Q: What does DFT-HSE06 give for aluminum replacing gallium paired with cadmium replacing gallium in wurtzite gallium(III) nitride (P6_3mc) (charge 0, spin 1/2, about Cs symmetry, nucleus: Ga with 4 N at 1.93 to 1.95 Å, 1.94 Å from the atom with the most spin, mean of 2 alike) (remark: the isotropic part lacks core polarization)?
A: The ⁶⁹Ga isotropic hyperfine coupling is -93.7 MHz and the dipolar hyperfine coupling T(⁶⁹Ga) (A∥ = A_iso + 2T) is 1.41 MHz.